Task: estimate the RPBE result for the Σ7 (111) twist grain boundary in fcc Cu (remark: not checked against measurements).
Answer: work of separation, W_sep 1.90 J/m2

Task: estimate the HISS result for vacant O site in amorphous In–Ga oxide (In:Ga = 1:2) (mean over sites, Fermi level at the conduction band minimum, against ½O2) (remark: a learned potential made the glass; not checked against measurements; some of its traps are shallow in r2SCAN, and may ionise in a larger cell).
Answer: formation energy in charge state 0 4.00 eV

Task: estimate the r²SCAN result for interstitial H near the interface in model 2 of a-SiO2 on a-InGaZnO4 (0.4 Å into the amorphous SiO2 from interface 2, bonded to 1 O at charge +1, bonded to 1 Zn at charge -1) (remark: one site in one model; a metastable level in HSE06; the H stays a proton, with its electrons on the stack's own atoms; its depth differs with its charge; the same calculation in HSE06 missed its lab check).
Answer: thermodynamic transition level ε(0/-1) relative to the valence band maximum of amorphous InGaZnO4 1.30 eV

Q: What does r²SCAN give for rock salt Al0.67Sc0.33N with Mg on 12.5% of the cation sites and compensating vacancies on 4.17% of the N sites (stress-free, one quasi-random Al26Sc16Mg6N46 cell) (remark: the same calculation in r2SCAN+rVV10 missed its lab check)?
A: The energy relative to the wurtzite-type (B4) structure is 43.6 meV per formula unit.

Task: estimate the BEEF-vdW on rev-vdW-DF2 geometries result for an ordered monolayer of the amine C6H7N (R-NH2 → RNH2*, R = phenyl) on (001) face of bare monoclinic WO3 (remark: this kind of calculation missed its lab check).
Answer: energetically most favourable coverage on a per-molecule basis, of 1.84 and 3.69 1.84 molecules/nm²

Task: estimate the rev-vdW-DF2//r2SCAN+rVV10 result for the reaction Hf(NEtMe)4 → C12H31HfN4* + H* (by C-H scission; Hf(NEtMe)4 = tetrakis(ethylmethylamido)hafnium) at a full inhibitor layer of acetylacetone (enol) (bound by Hacac → C5H7O2* + ½ H2; 2.5 per nm²), less one molecule per cell, on clean (0001) surface of ruthenium (1.57 nm² cell) (remark: not checked against measurements; a product has no bond to the surface, and might desorb).
Answer: adsorbed-product state energy with respect to the isolated reactants -0.62 eV

Task: estimate the ωB97M-V/C-PCM//B3LYP-D4 result for the aqueous cleavage of the Si-O bond of SiF3-OPO(OH)2 (a cluster model of phosphosilicate glass) by water (helped by H3PO4) (3 further explicit waters, etchant at 1 mol/L, associative path) (remark: this method missed its lab check).
Answer: activation free energy at 25 °C (largest rise from the reactants or any earlier minimum) 28.0 kJ mol⁻¹ and log10 of the pseudo-first-order Eyring rate constant per bond in s⁻¹ at 25 °C and 1 mol/L etchant 7.9

Q: What does HISS give for H interstitial in an amorphous Ga-Zn mixed oxide (Ga:Zn = 2:1 by moles of metal) (168-atom sample no. 4, Fermi level at the conduction band minimum, against ½H2) (remark: a learned potential made the glass; the activation energy is too high, to judge by measurements)?
A: The sum of the lowest formation energy and the long-range migration barrier, charge +1 is 1.40 eV.

Task: estimate the CCSD(T)//ωB97X-D3(BJ) result for the gas-phase dissociative electron attachment e⁻ + SnF2Br2 → SnF2Br⁻ + Br (remark: not checked against measurements).
Answer: thermochemical threshold Eth(0 K) -1.07 eV

Q: What does dielectric-dependent range-separated hybrid r2SCAN give for an adatom of K on free-standing monolayer 2H-WSe2 (remark: depends on the cell's size; such values missed their lab check)?
A: The charge-state transition level (1-/0) referenced to the VBM is 2.60 eV, the charge-state transition level (1-/0) under the CBM is -0.02 eV and the charge-state transition energy E(0/-1) on the absolute vacuum scale is -3.17 eV.

Task: estimate the RPBE//r2SCAN+rVV10 result for the reaction O(surface) + F2(g) → 2 F(surface) + 1/2 O2(g) on reconstructed, F-bearing fluorinated monoclinic HfO2(-111) after substitution of F for O (4.6 O sites per nm², 2 F per site) (1.31 nm² cell) (remark: not checked against measurements; a rebuilt layer, which a real surface needn't reach).
Answer: avg. reaction energy, zero to current coverage -4.13 eV

Task: estimate the HISS result for Cl on O's site in amorphous In-Ga-Zn oxide (In:Ga:Zn = 3:2:1) (Fermi level at the conduction band minimum, against ½Cl2 and ½O2) (remark: a learned potential made the glass; not checked against measurements; some of its traps are shallow in r2SCAN, and may ionise in a larger cell).
Answer: standard deviation of the formation energy over sites, charge state -1 0.75 eV

Task: estimate the rev-vdW-DF2//r2SCAN+rVV10 result for the reaction O-H* + MoCp2H2 → O-MoH2(C5H5)* + CpH (MoCp2H2 = bis(cyclopentadienyl)dihydridomolybdenum) on amorphous SiO2 surface with an OH density of 4.1 nm⁻² (1.45 nm² cell) (remark: not checked against measurements; one patch of a glass that a learned potential made; the reference surface relaxed to a lower form; the slab has a lower form).
Answer: adsorbed-product state energy with respect to the isolated reactants -0.46 eV, reaction energy from the separated reactants to the separated products 1.17 eV and desorption energy E_des of the gas-phase product 1.63 eV

Task: estimate the LAK on r2SCAN geometries result for a Zn atom (neighbours O at 2.06, 2.08, 2.26 and 2.31 Å; H at 1.67 Å; nearest metal Zn at 3.14 Å; 1.67 Å from the defect) at an O vacancy holding two H (charge 0; as two H on metals; the missing O was bonded to 2 In and 2 Zn; nearest metals Zn at 1.8 Å, Zn at 2.0 Å, In at 2.2 Å, Ga at 3.4 Å and Ga at 3.5 Å) in amorphous InGaZnO4 quenched at 270 K/ps (remark: such values missed their lab check; a learned potential made the glass; includes a lasting rearrangement of the glass).
Answer: C_Q(⁶⁷Zn) -19.3 MHz and EFG tensor asymmetry 0.38

Task: estimate the ωB97X-D3(BJ) result for the transition state of the gas-phase ligand exchange Co(tmeda)Cl2 + Si2H6 → CoH(tmeda)Cl + SiH3SiH2Cl (quartet path; tmeda: tetramethylethylenediamine).
Answer: r(Co–Cl) for the bond being broken 2.46 angstrom, Mayer bond order of the scissile cobalt–chlorine bond 0.40, r(Si–H) for the bond being broken 1.69 angstrom, Mayer bond order of the scissile silicon–hydrogen bond 0.47, forming Co–H bond length 1.72 angstrom and Mayer bond order of the forming Co-H bond 0.41

Task: estimate the r2SCAN with HSE06 band edges result for a Zr-for-Si substitution in zinc-blende GeSi (space group F-43m) (in the growth that favours it most, with chemical potentials relative to the elements of -1.99 eV for Zr and 0 eV for Si) (remark: not checked against measurements).
Answer: defect formation energy ΔHD,q (q = 0, EF = EV) 3.80 eV, defect formation energy ΔHD,q (q = -1, EF = EV) 5.20 eV and formation energy (EF = Eg/2) 3.80 eV

Q: What does r2SCAN+rVV10 give for the polar Pca2₁ phase of ZrO2 with 6.25 cat.% Gd and 6.25 cat.% Ta (stress-free, one quasi-random Zr28Gd2Ta2O64 cell, uniform polarization reversal through the tetragonal structure) (remark: 4f levels left out)?
A: The saddle-point volume per cation site is 34.27 Å3 and the calculated electronic band gap (at the transition state) is 4.30 eV.

Task: estimate the r²SCAN result for interstitial H in alpha-Al2O3 (space group R-3c) (charge -1, S6 symmetry, atom: the defect's H, with 2 Al as neighbours).
Answer: Al-H-Al angle 180 deg

Task: estimate the scalar-relativistic r2SCAN result for the N + Sc system (two neutral atoms in free space) (lowest electronic state found, classical scattering by the repulsive part of the potential, N striking Sc at rest, by laboratory energy) (remark: not checked against measurements).
Answer: −(1/N)(dE/dx)_n at E = 131 eV 93.4 eV Å²

Task: estimate the r2SCAN-D4//PBE0-D3(BJ) result for the gas-phase reaction SnH3(SiMe3) → SnH2 + SiHMe3 (remark: not checked against measurements).
Answer: reaction enthalpy change, ΔH_rxn (298 K) 106.4 kJ mol⁻¹

Q: What does HSE give for a V_O–H complex near the a-Al2O3/bixbyite In2O3(001) interface (2.4 Å into the bixbyite In2O3 from interface 1) (remark: one site in one model; not checked against measurements)?
A: The dissociation energy for release of a free H atom, defect charge q = +1 in both initial and final states is 2.94 eV and the BE w.r.t. free H atom (positive = bound, EF at bixbyite In2O3 CB edge) is 2.68 eV.

Q: What does rev-vdW-DF2 give for the reaction Ti(NH2)F4* → Ti(HF)(NH)F3* on N/Ti-terminated TiN(100) (remark: this method missed its lab check; no saddle, and the path may rise further)?
A: The ΔE_max of the proposed path vs. adsorbed reactant is 1.66 eV.

Q: What does r2SCAN+rVV10 give for monoclinic (P21/c) HfO2 with Si on 9.38% of the cation sites (stress-free, one quasi-random Hf29Si3O64 cell) (remark: the monoclinic phase is strongly distorted)?
A: The Born effective charge Z* of Si (average) is 4.13 e, the Born effective charge Z* of Hf (average) is 5.09 e and the Born effective charge Z* of O (average) is -2.50 e.

Q: What does HSE06-D3//r2SCAN+rVV10 give for GaCl3 adsorbed on hydroxylated monoclinic ZrO2(-111), with 4.5 bridging OH per nm² (coverage 0.75 per nm², intact) (remark: not checked against measurements; counts from the monomer, though the vapour can be largely dimers; a bond of the surface opens)?
A: The electronic adsorption energy ΔE_ads, exothermic negative is -3.18 eV.

Task: estimate the GGA-PBEsol result for Ruddlesden-Popper Sr2TiO4 with Sr-site Ca substitution (x = 1/4 per formula unit) (stress-free, space group Cm, the ideal Ruddlesden-Popper cell's axes a ≤ b, single domain at 0 K and fixed strain) (remark: the same calculation in r2SCAN+rVV10 missed its lab check; the cell is polar, so this may be a frozen ferroelectric's response).
Answer: a-axis relative permittivity between −1 and +1 MV/cm 79.6, induced polarization along the a axis at E = 1 MV/cm 6.96 μC/cm² and energy stored per unit volume at 1 MV/cm in the a direction 3.37 J/cm³

Q: What does PBE0-D3(BJ)//ωB97X-D3(BJ) give for dissociative electron attachment to gas-phase Ge(O)H2 yielding H⁻ and Ge(O)H (remark: not checked against measurements)?
A: The thermochemical threshold Eth(0 K) is 2.19 eV.

Q: What does PBEsol on HSE06 geometries give for a pair made of As at a substitutional site and a C interstitial in Si (charge 0, spin 1/2, about Cs symmetry, nucleus: C with 2 Si at 1.85 to 1.86 Å and 1 As at 1.90 Å, part of the defect and with the most spin) (remark: sensitive to the k-mesh)?
A: The ¹³C isotropic hyperfine parameter a_iso is 34.8 MHz, the anisotropic ¹³C HFC A_aniso (A∥ = A_iso + 2A_aniso) is 31.9 MHz and the integrated spin magnetization in the atom's Voronoi volume is 0.367 electrons.

Q: What does DD-RSH-CAM give for Ge on Mo's site in 2H-MoS2 (space group P63/mmc)?
A: The maximum stable charge state is 0.00 e and the lowest stable net charge is -2 e.

Q: What does PBEsol + non-self-consistent spin-orbit coupling on rescaled r2SCAN geometries give for a free-standing (110) slab, 1.17 nm thick, of Au (space group Fm-3m) (8 atomic layers)?
A: The Fermi-level DOS per atom is 0.314 states/(eV atom).

Task: estimate the GGA-PBEsol result for wurtzite GaN doped with 50% Sc on the cation sites, with the dopants aligned in continuous columns along the c axis (stress-free, Ga24Sc24N48 cell) (remark: the same calculation in r2SCAN+rVV10 missed its lab check).
Answer: electronic dielectric constant in the basal plane 6.39 and high-frequency relative permittivity ε∞ along c 6.58

Q: What does CCSD(T)//ωB97X-D3(BJ) give for the gas-phase dissociation SiF3O → SiOF2 + F (remark: not checked against measurements)?
A: The BDE at 0 K is 4.21 eV.

Q: What does rev-vdW-DF2 on r2SCAN+rVV10 geometries give for a single Mg atom on free-standing graphene with a one-ring six-atom hole (remark: the same calculation in r2SCAN+rVV10 missed its lab check)?
A: The Eb at the lowest-energy site, relative to the free atom (positive = bound) is 4.76 eV and the energy relative to an adatom on the pristine sheet at its deepest site is -4.61 eV.